Compound, Symmetry, System, Theory, Remark, Total spin-up minus spin-down population of the Ga atoms [electrons], Total spin-up minus spin-down population of the In atoms [electrons], Total spin-up minus spin-down population of the O atoms [electrons], Total spin-up minus spin-down population of the Zn atoms [electrons]
InGaZnO4, P2/m, "vacancy of Zn, Ga and Zn ordered in rows, charge +1, spin 1/2, about C1 symmetry", PBEsol on HSE06 geometries, the state is in doubt, 0.00, 0.01, 0.97, 0.03